Relaxed structures from a DFT study of La on Hf's site next to a vacancy of O in HfO2 (Pca21)

They can include metastable forms and reference structures, such as a clean host or a free molecule. Learned potentials proposed many of the starting structures, and made any amorphous part.

A periodic cell (Hf47LaO95, charge +1), relaxed in HSE06:
143
Lattice="-5.245 -10.0681 5.0615 -5.245 5.0341 -10.1229 5.245 -5.0341 -10.1229" pbc="T T T"
Hf -0.152 -1.153 -17.694
O -1.392 -4.824 -16.453
O -1.403 0.197 -16.444
O -3.308 -2.872 -15.885
O -0.686 -2.155 -15.888
Hf -2.447 -6.183 -15.185
Hf 0.166 -3.836 -15.183
Hf -2.447 -1.174 -15.176
O -3.844 -5.223 -13.922
O -1.212 -4.827 -13.924
O -3.797 -0.146 -13.93
O -1.197 0.184 -13.912
O -1.956 -7.173 -13.365
O -4.527 -2.872 -13.393
O 0.715 -2.884 -13.363
O -1.909 -2.167 -13.359
O -4.547 -7.891 -13.344
Hf -2.796 -3.857 -12.654
Hf -2.785 1.162 -12.654
Hf -2.782 -8.881 -12.629
Hf -5.419 -6.193 -12.647
Hf -0.216 -6.192 -12.648
Hf 2.452 -3.887 -12.628
Hf -0.162 -1.177 -12.647
O -4.018 -10.254 -11.371
O -1.4 -9.891 -11.381
O -4.025 -5.223 -11.392
O 1.237 -5.247 -11.405
O -1.405 -4.824 -11.381
O 3.909 -4.829 -11.389
O -3.995 -0.187 -11.404
O -1.415 0.205 -11.395
O -0.73 -7.216 -10.862
O -3.417 2.257 -10.919
O -3.331 -7.9 -10.822
O -5.95 -7.206 -10.83
O -3.327 -2.859 -10.846
O 1.926 -2.881 -10.848
O -5.967 -2.239 -10.849
O -0.696 -2.16 -10.817
Hf -5.082 1.149 -10.154
Hf -2.437 -11.258 -10.127
Hf -5.07 -8.894 -10.11
Hf 0.154 -8.9 -10.08
Hf -2.454 -6.21 -10.122
Hf 2.797 -6.166 -10.064
Hf -5.065 -3.875 -10.113
Hf 0.166 -3.865 -10.12
Hf -2.448 -1.177 -10.123
O -3.83 -5.229 -8.859
O 1.395 -5.212 -8.855
O -1.223 -4.838 -8.858
O -3.857 -0.159 -8.898
O -6.484 0.213 -8.855
O -1.224 0.191 -8.868
O -3.826 -10.283 -8.84
O -1.233 -9.923 -8.839
O -6.44 -4.849 -8.846
O 4.041 -4.837 -8.848
O -1.869 -12.355 -8.369
O -4.539 2.214 -8.38
O -4.551 -7.909 -8.298
O -7.202 -7.206 -8.311
O -1.924 -7.218 -8.327
O 3.346 -7.181 -8.292
O -4.533 -2.853 -8.303
O 0.695 -2.864 -8.307
O -7.17 -2.157 -8.328
O -1.942 -2.136 -8.272
O 0.657 -7.947 -8.214
Hf -2.803 1.228 -7.653
Hf -0.162 -11.252 -7.581
Hf -2.796 -8.901 -7.582
Hf 2.443 -8.885 -7.596
Hf -5.408 -6.213 -7.585
Hf -0.19 -6.226 -7.576
Hf -2.787 -3.87 -7.592
Hf 2.455 -3.855 -7.58
Hf -7.984 -3.824 -7.569
Hf -5.444 -1.168 -7.617
Hf -0.161 -1.174 -7.596
O -4.027 -5.2 -6.357
O -4.029 -0.166 -6.391
O -1.399 0.264 -6.36
O -4.033 -10.263 -6.31
O 1.224 -10.262 -6.326
O -1.413 -9.899 -6.331
O -9.21 -5.169 -6.262
O 1.226 -5.244 -6.34
O -1.411 -4.853 -6.343
O -6.637 -4.846 -6.317
O -0.707 -12.22 -5.764
O -3.336 -7.901 -5.778
O -5.968 -7.212 -5.783
O -0.721 -7.224 -5.786
O 1.909 -2.859 -5.786
O -8.567 -2.833 -5.773
O -5.961 -2.169 -5.83
O -0.762 -2.172 -5.777
O -3.337 2.172 -5.824
O -3.288 -2.867 -5.708
Hf -2.514 -1.057 -5.273
Hf 0.172 -8.9 -5.075
Hf -5.08 -3.858 -5.06
Hf 0.175 -3.876 -5.114
Hf 0.185 -13.868 -5.016
Hf -2.459 -11.238 -5.048
Hf -5.071 -8.887 -5.047
Hf -7.671 -6.189 -5.035
Hf -2.463 -6.215 -5.043
O -1.112 -4.959 -3.875
O -3.843 -10.265 -3.777
O -1.223 -9.874 -3.799
O -3.913 -5.283 -3.85
O -9.075 -5.206 -3.773
O -6.471 -4.808 -3.782
O -3.786 -0.2 -3.841
O -1.236 -0.195 -3.781
O -7.141 -7.184 -3.267
O 0.516 -2.851 -3.282
O -4.592 -2.75 -3.338
O -1.919 -12.242 -3.248
O -4.549 -7.916 -3.228
O -1.933 -7.21 -3.222
Hf -2.8 -8.895 -2.515
Hf -5.372 -6.178 -2.527
Hf -0.146 -6.248 -2.525
La -2.643 -3.684 -2.517
Hf 0.041 -1.096 -2.429
O -1.413 -9.895 -1.265
O -4.048 -10.271 -1.232
O -4.022 -5.222 -1.226
O -1.292 -4.956 -1.202
O -0.872 -2.268 -0.947
O -3.354 -7.925 -0.685
O -5.934 -7.215 -0.709
O -3.399 -2.808 -0.465
Hf -2.44 -11.245 0
Hf -5.066 -8.889 0.028
Hf -2.459 -6.213 -0.008
O -3.778 -10.236 1.302
O -3.852 -5.259 1.287
O -4.565 -7.961 1.857

A periodic cell (Hf47LaO95, net moment 1 μB), relaxed in HSE06:
143
Lattice="-5.245 -10.0681 5.0615 -5.245 5.0341 -10.1229 5.245 -5.0341 -10.1229" pbc="T T T"
Hf -0.159 -1.163 -17.695
O -1.399 -4.831 -16.443
O -1.404 0.196 -16.444
O -3.31 -2.872 -15.878
O -0.688 -2.158 -15.886
Hf -2.452 -6.197 -15.183
Hf 0.173 -3.849 -15.182
Hf -2.445 -1.174 -15.173
O -3.846 -5.226 -13.92
O -1.216 -4.83 -13.922
O -3.792 -0.156 -13.921
O -1.199 0.187 -13.914
O -4.553 -7.901 -13.356
O -1.967 -7.169 -13.357
O -4.529 -2.876 -13.387
O 0.709 -2.868 -13.366
O -1.913 -2.166 -13.356
Hf -5.417 -6.201 -12.651
Hf -2.795 -3.861 -12.654
Hf -2.788 -8.884 -12.64
Hf -0.206 -6.188 -12.647
Hf 2.453 -3.866 -12.641
Hf -0.164 -1.171 -12.647
Hf -2.789 1.171 -12.647
O -4.023 -10.254 -11.377
O -1.409 -9.883 -11.385
O -4.025 -5.227 -11.393
O 1.223 -5.229 -11.394
O -1.41 -4.824 -11.379
O 3.872 -4.833 -11.393
O -3.99 -0.198 -11.395
O -1.406 0.202 -11.394
O -0.728 -7.211 -10.856
O -3.374 2.205 -10.867
O -3.333 -7.9 -10.826
O -5.947 -7.205 -10.832
O -3.325 -2.863 -10.845
O 1.922 -2.873 -10.835
O -5.961 -2.24 -10.847
O -0.696 -2.16 -10.824
Hf -2.443 -11.248 -10.123
Hf -5.071 -8.893 -10.113
Hf 0.159 -8.9 -10.086
Hf -2.452 -6.21 -10.122
Hf 2.795 -6.17 -10.077
Hf -5.066 -3.876 -10.113
Hf 0.166 -3.861 -10.114
Hf -2.447 -1.176 -10.123
Hf -5.078 1.151 -10.141
O -3.833 -5.229 -8.861
O -6.451 -4.849 -8.852
O -1.221 -4.844 -8.858
O 4.036 -4.839 -8.851
O -3.85 -0.175 -8.877
O -1.224 0.189 -8.87
O -3.831 -10.266 -8.847
O -1.23 -9.899 -8.843
O 1.396 -5.216 -8.849
O -6.476 0.209 -8.839
O -1.903 -12.276 -8.323
O -4.549 -7.904 -8.298
O -7.19 -7.205 -8.311
O -1.927 -7.211 -8.319
O 3.338 -7.181 -8.285
O -4.536 -2.858 -8.304
O 0.698 -2.866 -8.298
O -7.167 -2.166 -8.319
O -1.927 -2.154 -8.29
O -4.545 2.196 -8.347
O 0.659 -7.941 -8.211
Hf -0.166 -11.246 -7.585
Hf -2.794 -8.897 -7.582
Hf 2.447 -8.885 -7.589
Hf -5.413 -6.211 -7.585
Hf -0.187 -6.221 -7.574
Hf -2.792 -3.865 -7.588
Hf 2.453 -3.856 -7.58
Hf -8.012 -3.839 -7.58
Hf -5.433 -1.17 -7.598
Hf -0.167 -1.168 -7.595
Hf -2.799 1.204 -7.624
O -4.029 -5.209 -6.359
O -4.028 -0.182 -6.353
O -1.396 0.232 -6.36
O -4.029 -10.26 -6.316
O 1.223 -10.266 -6.319
O -1.41 -9.89 -6.327
O -9.262 -5.209 -6.3
O 1.223 -5.239 -6.329
O -6.656 -4.854 -6.323
O -1.41 -4.844 -6.337
O -0.704 -12.228 -5.766
O -3.332 -7.902 -5.772
O -5.961 -7.208 -5.78
O -0.719 -7.222 -5.786
O -8.572 -2.857 -5.772
O 1.921 -2.864 -5.778
O -5.971 -2.176 -5.819
O -0.722 -2.158 -5.768
O -3.331 2.172 -5.804
O -3.297 -2.874 -5.73
Hf -2.468 -1.102 -5.162
Hf -2.455 -11.24 -5.052
Hf 0.172 -8.899 -5.072
Hf -5.08 -3.862 -5.062
Hf 0.179 -3.869 -5.091
Hf 0.177 -13.897 -5.037
Hf -5.072 -8.886 -5.048
Hf -7.688 -6.202 -5.042
Hf -2.46 -6.212 -5.042
O -3.92 -5.293 -3.852
O -1.102 -4.967 -3.87
O -3.842 -10.265 -3.787
O -1.219 -9.878 -3.799
O -9.085 -5.216 -3.786
O -6.483 -4.814 -3.788
O -3.804 -0.175 -3.814
O -1.205 0.091 -3.816
O -7.151 -7.193 -3.258
O 0.585 -2.859 -3.255
O -4.624 -2.76 -3.343
O -1.921 -12.24 -3.245
O -4.555 -7.921 -3.221
O -1.929 -7.213 -3.229
Hf -2.796 -8.895 -2.518
Hf -5.381 -6.176 -2.528
Hf -0.143 -6.248 -2.515
La -2.631 -3.668 -2.535
Hf -0.075 -1.095 -2.512
O -1.409 -9.897 -1.268
O -4.035 -10.269 -1.249
O -4.044 -5.238 -1.21
O -1.287 -4.956 -1.191
O -0.828 -2.256 -0.89
O -3.33 -7.914 -0.701
O -5.949 -7.207 -0.705
O -3.397 -2.807 -0.471
Hf -2.443 -11.243 -0.001
Hf -5.069 -8.881 0.002
Hf -2.458 -6.211 0
O -3.805 -10.244 1.281
O -3.845 -5.244 1.293
O -4.551 -7.925 1.836

A periodic cell (Hf47LaO95, charge -1), relaxed in HSE06:
143
Lattice="-5.245 -10.0681 5.0615 -5.245 5.0341 -10.1229 5.245 -5.0341 -10.1229" pbc="T T T"
Hf -0.167 -1.19 -17.698
O -1.396 -4.836 -16.452
O -1.401 0.199 -16.415
O -0.703 -2.169 -15.879
Hf -2.425 -6.189 -15.178
Hf 0.179 -3.863 -15.181
Hf -2.452 -1.175 -15.171
O -3.84 -5.219 -13.917
O -1.209 -4.826 -13.907
O -3.836 -0.186 -13.915
O -1.222 0.199 -13.903
O -1.9 -7.207 -13.378
O -4.544 -2.87 -13.364
O 0.693 -2.865 -13.364
O -1.928 -2.161 -13.355
O -4.473 -7.843 -13.12
Hf 2.443 -3.855 -12.658
Hf -0.174 -1.166 -12.655
Hf -2.79 -8.897 -12.622
Hf -5.431 -6.171 -12.629
Hf -0.174 -6.211 -12.647
Hf -2.793 -3.858 -12.644
Hf -2.793 1.179 -12.633
O 3.713 -4.986 -11.456
O -4.033 -10.264 -11.355
O -1.392 -9.885 -11.388
O -4.032 -5.218 -11.375
O 1.166 -5.203 -11.381
O -1.424 -4.848 -11.382
O -4.028 -0.199 -11.386
O -1.405 0.186 -11.381
O -5.942 -2.178 -10.852
O -5.961 -7.183 -10.821
O -0.702 -7.205 -10.833
O -3.32 -2.865 -10.831
O 1.986 -2.872 -10.83
O -0.684 -2.169 -10.839
O -3.312 2.141 -10.803
O -3.282 -7.939 -10.727
Hf -2.464 -11.23 -10.125
Hf -5.083 -8.882 -10.119
Hf 0.17 -8.909 -10.13
Hf 2.76 -6.255 -10.097
Hf -2.452 -6.21 -10.105
Hf -5.075 -3.856 -10.108
Hf 0.167 -3.862 -10.114
Hf -2.445 -1.175 -10.117
Hf -5.07 1.167 -10.109
O -1.253 -9.842 -8.873
O -3.839 -5.222 -8.852
O 1.364 -5.241 -8.854
O -6.459 -4.85 -8.855
O -1.217 -4.835 -8.855
O -3.826 -0.204 -8.853
O -6.448 0.163 -8.859
O -1.213 0.187 -8.857
O -3.86 -10.264 -8.845
O 3.906 -4.967 -8.766
O -1.939 -12.221 -8.324
O -4.566 -7.894 -8.288
O 0.697 -7.901 -8.318
O 3.337 -7.284 -8.312
O -7.177 -7.195 -8.294
O -1.928 -7.171 -8.272
O -4.529 -2.867 -8.307
O 0.735 -2.853 -8.317
O -7.14 -2.185 -8.336
O -1.903 -2.176 -8.313
O -4.543 2.147 -8.289
Hf -0.223 -11.219 -7.596
Hf -2.816 -8.877 -7.608
Hf 2.44 -8.92 -7.587
Hf -5.422 -6.198 -7.575
Hf -0.171 -6.214 -7.583
Hf -8.04 -3.863 -7.587
Hf -2.785 -3.863 -7.586
Hf 2.452 -3.884 -7.596
Hf -5.405 -1.18 -7.587
Hf -0.16 -1.169 -7.592
Hf -2.787 1.174 -7.589
O -1.425 -9.84 -6.352
O -9.192 -5.308 -6.381
O -4.04 -10.242 -6.328
O 1.201 -10.245 -6.336
O -4.017 -5.223 -6.327
O 1.224 -5.222 -6.324
O -6.623 -4.814 -6.32
O -1.395 -4.842 -6.325
O -4.016 -0.187 -6.327
O -1.399 0.19 -6.328
O -8.468 -2.78 -5.858
O -3.332 -7.893 -5.771
O 1.916 -7.898 -5.772
O -5.958 -7.192 -5.773
O -0.695 -7.202 -5.76
O -3.311 -2.868 -5.783
O 1.924 -2.853 -5.792
O -0.693 -2.17 -5.789
O -5.893 -2.134 -5.759
O -3.325 2.168 -5.771
La -0.004 -13.735 -5.069
Hf -2.458 -11.197 -5.099
Hf -5.084 -8.877 -5.055
Hf 0.168 -8.911 -5.058
Hf -7.727 -6.178 -5.057
Hf -2.446 -6.21 -5.061
Hf -5.071 -3.854 -5.057
Hf 0.177 -3.854 -5.055
Hf -2.443 -1.178 -5.057
O -3.844 -10.247 -3.783
O -1.252 -9.847 -3.792
O -3.834 -5.22 -3.807
O -1.206 -4.851 -3.802
O -6.454 -4.846 -3.799
O -3.838 -0.199 -3.796
O -1.218 0.191 -3.802
O -9.055 -5.259 -3.721
O -1.826 -12.321 -3.38
O -1.903 -2.201 -3.282
O -4.54 -7.889 -3.249
O -7.154 -7.216 -3.237
O -1.929 -7.188 -3.235
O -4.533 -2.866 -3.242
O 0.711 -2.866 -3.247
Hf -2.806 -8.882 -2.522
Hf -5.423 -6.207 -2.533
Hf -0.167 -6.21 -2.531
Hf -2.788 -3.87 -2.541
Hf -0.168 -1.178 -2.512
O -4.033 -10.25 -1.268
O -1.422 -9.874 -1.258
O -4.026 -5.236 -1.28
O -1.402 -4.848 -1.27
O -3.333 -7.897 -0.697
O -5.952 -7.196 -0.708
O -3.339 -2.882 -0.739
O -0.7 -2.192 -0.706
Hf -2.464 -11.238 0.019
Hf -5.084 -8.89 0.014
Hf -2.441 -6.209 0
O -3.851 -10.241 1.24
O -3.828 -5.215 1.241
O -4.583 -7.913 1.877

A periodic cell (Hf47LaO95, charge +1), relaxed in DD-r2SCAN (21.2% exact exchange):
143
Lattice="-5.2256 -10.0338 5.043 -5.2256 5.0169 -10.086 5.2256 -5.0169 -10.086" pbc="T T T"
Hf -0.153 -1.149 -17.628
O -1.383 -4.804 -16.397
O -1.394 0.199 -16.384
O -3.292 -2.873 -15.815
O -0.678 -2.143 -15.815
Hf -2.441 -6.162 -15.132
Hf 0.161 -3.829 -15.13
Hf -2.441 -1.173 -15.122
O -3.842 -5.214 -13.874
O -1.218 -4.808 -13.877
O -3.792 -0.154 -13.879
O -1.202 0.185 -13.862
O -4.54 -7.876 -13.283
O -1.962 -7.14 -13.304
O -4.519 -2.873 -13.334
O 0.703 -2.89 -13.301
O -1.911 -2.156 -13.298
Hf -2.773 -8.855 -12.584
Hf -5.401 -6.172 -12.603
Hf -0.219 -6.17 -12.603
Hf -2.788 -3.85 -12.61
Hf 2.443 -3.884 -12.585
Hf -0.163 -1.177 -12.601
Hf -2.776 1.153 -12.609
O -4.005 -5.214 -11.353
O 1.241 -5.244 -11.364
O -3.975 -0.195 -11.363
O -1.406 0.206 -11.355
O -3.998 -10.227 -11.33
O -1.391 -9.854 -11.342
O -1.393 -4.804 -11.342
O 3.9 -4.809 -11.347
O -3.401 2.24 -10.869
O -3.314 -7.884 -10.77
O -5.923 -7.176 -10.779
O -0.722 -7.184 -10.809
O -3.311 -2.86 -10.794
O 1.924 -2.884 -10.798
O -5.94 -2.223 -10.795
O -0.689 -2.148 -10.763
Hf -2.432 -11.22 -10.091
Hf -5.054 -8.869 -10.074
Hf -2.448 -6.189 -10.086
Hf -5.05 -3.865 -10.077
Hf 0.163 -3.857 -10.084
Hf -2.443 -1.174 -10.086
Hf -5.065 1.141 -10.117
Hf 0.15 -8.875 -10.047
Hf 2.784 -6.146 -10.024
O -3.853 -0.168 -8.866
O -3.822 -10.258 -8.81
O -1.238 -9.886 -8.809
O -3.827 -5.219 -8.828
O 1.378 -5.203 -8.822
O -6.427 -4.829 -8.816
O -1.23 -4.817 -8.829
O 4.016 -4.817 -8.816
O -6.471 0.217 -8.828
O -1.23 0.194 -8.837
O -1.871 -12.309 -8.328
O -4.544 -7.893 -8.256
O -7.185 -7.176 -8.271
O -1.927 -7.187 -8.285
O -4.526 -2.855 -8.258
O 0.684 -2.864 -8.265
O -7.155 -2.143 -8.288
O -4.531 2.197 -8.338
O 0.644 -7.93 -8.173
O 3.324 -7.149 -8.243
O -1.947 -2.121 -8.224
Hf -0.165 -11.215 -7.556
Hf -2.788 -8.876 -7.556
Hf 2.43 -8.859 -7.572
Hf -5.391 -6.193 -7.559
Hf -0.192 -6.206 -7.551
Hf -2.779 -3.862 -7.565
Hf 2.444 -3.847 -7.552
Hf -5.427 -1.164 -7.593
Hf -0.162 -1.17 -7.569
Hf -2.794 1.219 -7.624
Hf -7.956 -3.814 -7.544
O -4.011 -0.172 -6.371
O -4.014 -10.238 -6.289
O 1.224 -10.236 -6.307
O -1.404 -9.864 -6.311
O -4.008 -5.191 -6.335
O 1.226 -5.235 -6.317
O -6.609 -4.828 -6.296
O -1.401 -4.834 -6.323
O -1.387 0.266 -6.336
O -9.171 -5.158 -6.242
O -5.943 -7.184 -5.752
O -0.715 -7.196 -5.757
O 1.907 -2.859 -5.752
O -5.934 -2.155 -5.798
O -3.32 2.153 -5.79
O -0.7 -12.174 -5.73
O -3.32 -7.886 -5.747
O -3.269 -2.871 -5.662
O -8.531 -2.833 -5.74
O -0.754 -2.162 -5.747
Hf -2.504 -1.058 -5.256
Hf 0.167 -8.874 -5.059
Hf 0.172 -3.868 -5.097
Hf 0.182 -13.826 -4.999
Hf -2.453 -11.202 -5.031
Hf -5.056 -8.862 -5.031
Hf -7.644 -6.169 -5.016
Hf -2.458 -6.195 -5.026
Hf -5.066 -3.85 -5.042
O -1.113 -4.947 -3.867
O -3.839 -10.238 -3.767
O -1.23 -9.838 -3.788
O -3.905 -5.272 -3.838
O -9.052 -5.197 -3.761
O -6.458 -4.79 -3.771
O -3.784 -0.218 -3.827
O -1.243 -0.19 -3.764
O 0.499 -2.853 -3.257
O -4.602 -2.762 -3.305
O -1.921 -12.195 -3.223
O -4.541 -7.898 -3.207
O -7.123 -7.155 -3.242
O -1.934 -7.183 -3.199
Hf -2.792 -8.869 -2.508
Hf -5.352 -6.156 -2.518
Hf -0.146 -6.227 -2.518
La -2.622 -3.65 -2.521
Hf 0.04 -1.092 -2.42
O -1.402 -9.857 -1.261
O -4.028 -10.244 -1.23
O -4.002 -5.208 -1.227
O -1.284 -4.933 -1.206
O -0.865 -2.253 -0.928
O -3.338 -7.906 -0.673
O -5.907 -7.184 -0.694
O -3.376 -2.813 -0.443
Hf -2.433 -11.207 -0.002
Hf -5.05 -8.864 0.027
Hf -2.454 -6.188 -0.015
O -3.773 -10.208 1.294
O -3.849 -5.251 1.278
O -4.558 -7.946 1.863

A periodic cell (Hf47LaO95, net moment 1 μB), relaxed in DD-r2SCAN (21.2% exact exchange):
143
Lattice="-5.2256 -10.0338 5.043 -5.2256 5.0169 -10.086 5.2256 -5.0169 -10.086" pbc="T T T"
Hf -0.158 -1.157 -17.631
O -1.388 -4.809 -16.388
O -1.392 0.2 -16.386
O -3.292 -2.871 -15.81
O -0.678 -2.144 -15.816
Hf -2.445 -6.175 -15.131
Hf 0.17 -3.84 -15.129
Hf -2.437 -1.17 -15.12
O -3.842 -5.215 -13.874
O -1.222 -4.809 -13.875
O -3.785 -0.163 -13.872
O -1.203 0.191 -13.865
O -4.544 -7.883 -13.297
O -1.971 -7.135 -13.297
O -4.52 -2.876 -13.33
O 0.698 -2.868 -13.305
O -1.913 -2.153 -13.297
Hf -2.778 -8.856 -12.596
Hf -5.396 -6.179 -12.608
Hf -0.207 -6.164 -12.603
Hf -2.786 -3.851 -12.611
Hf 2.443 -3.856 -12.597
Hf -0.164 -1.167 -12.603
Hf -2.779 1.165 -12.604
O -4.004 -5.215 -11.355
O 1.227 -5.222 -11.353
O 3.864 -4.812 -11.354
O -3.969 -0.204 -11.356
O -1.395 0.206 -11.354
O -4.001 -10.225 -11.338
O -1.398 -9.845 -11.347
O -1.397 -4.802 -11.341
O -3.314 -7.881 -10.776
O -5.919 -7.173 -10.782
O -0.719 -7.179 -10.805
O -3.308 -2.862 -10.795
O 1.921 -2.873 -10.785
O -5.933 -2.224 -10.795
O -0.688 -2.146 -10.772
O -3.356 2.19 -10.818
Hf -2.437 -11.207 -10.088
Hf -5.054 -8.865 -10.077
Hf 0.156 -8.873 -10.053
Hf -2.445 -6.187 -10.088
Hf -5.049 -3.865 -10.079
Hf 0.163 -3.851 -10.079
Hf -2.44 -1.171 -10.088
Hf -5.06 1.146 -10.106
Hf 2.783 -6.148 -10.038
O -3.826 -10.238 -8.818
O -1.235 -9.86 -8.815
O -3.828 -5.218 -8.831
O 1.381 -5.204 -8.817
O -6.436 -4.827 -8.822
O -1.227 -4.821 -8.829
O 4.013 -4.817 -8.821
O -3.845 -0.181 -8.847
O -6.462 0.214 -8.812
O -1.228 0.193 -8.84
O -1.904 -12.227 -8.282
O -4.54 -7.886 -8.257
O -7.171 -7.173 -8.271
O -1.929 -7.179 -8.279
O -4.526 -2.857 -8.261
O 0.688 -2.865 -8.257
O -7.149 -2.151 -8.279
O -4.535 2.18 -8.306
O 0.647 -7.923 -8.17
O 3.318 -7.147 -8.239
O -1.929 -2.139 -8.247
Hf -0.167 -11.207 -7.56
Hf -2.784 -8.869 -7.557
Hf 2.436 -8.857 -7.566
Hf -5.394 -6.189 -7.56
Hf -2.782 -3.855 -7.562
Hf -7.983 -3.828 -7.555
Hf 2.444 -3.846 -7.553
Hf -5.414 -1.164 -7.574
Hf -0.166 -1.163 -7.569
Hf -2.788 1.196 -7.597
Hf -0.187 -6.199 -7.55
O -4.008 -10.232 -6.296
O 1.225 -10.237 -6.301
O -1.399 -9.853 -6.308
O -9.222 -5.198 -6.281
O -4.008 -5.198 -6.338
O 1.226 -5.23 -6.309
O -6.625 -4.833 -6.303
O -1.397 -4.823 -6.318
O -4.008 -0.187 -6.333
O -1.383 0.236 -6.338
O -0.712 -7.192 -5.757
O -5.943 -2.161 -5.788
O -3.313 2.156 -5.772
O -0.696 -12.18 -5.734
O -3.315 -7.885 -5.741
O -5.934 -7.178 -5.75
O -8.535 -2.856 -5.741
O -3.278 -2.874 -5.691
O 1.921 -2.863 -5.746
O -0.712 -2.146 -5.737
Hf 0.169 -8.871 -5.057
Hf 0.18 -3.861 -5.076
Hf -2.457 -1.098 -5.143
Hf 0.175 -13.853 -5.021
Hf -2.448 -11.201 -5.036
Hf -5.056 -8.859 -5.032
Hf -7.661 -6.18 -5.025
Hf -2.453 -6.19 -5.026
Hf -5.064 -3.852 -5.046
O -1.1 -4.952 -3.863
O -3.837 -10.236 -3.777
O -1.224 -9.84 -3.789
O -3.912 -5.281 -3.842
O -9.06 -5.204 -3.775
O -6.468 -4.794 -3.778
O -3.8 -0.185 -3.801
O -1.21 0.101 -3.803
O -4.626 -2.765 -3.316
O -1.922 -12.191 -3.222
O -4.546 -7.902 -3.199
O -7.132 -7.162 -3.236
O -1.928 -7.183 -3.207
O 0.573 -2.859 -3.232
Hf -2.786 -8.867 -2.512
Hf -5.361 -6.153 -2.52
Hf -0.141 -6.226 -2.509
La -2.613 -3.641 -2.536
Hf -0.077 -1.089 -2.507
O -1.396 -9.857 -1.266
O -4.013 -10.24 -1.248
O -4.023 -5.225 -1.211
O -1.277 -4.934 -1.194
O -0.822 -2.241 -0.879
O -3.313 -7.895 -0.689
O -5.922 -7.175 -0.691
O -3.374 -2.81 -0.449
Hf -2.435 -11.202 -0.004
Hf -5.051 -8.853 -0.001
Hf -2.451 -6.186 -0.006
O -3.799 -10.215 1.271
O -3.84 -5.234 1.284
O -4.542 -7.907 1.84
